Calculated properties

crystal; space group; method; net moment [μB per atom]
FeRh4ZnPb2; P4/mmm; BEEF-vdW; 0.49